formula & space group & system & method & density of states within about 0.4 eV of the Fermi level [states/eV per atom] \\
\hline
TiSnS$_{2}$Se$_{2}$ & No. 8 & point defect P$_\text{S}$ (site 3 of 3), 1 in 12 & r2SCAN & 0.277 \\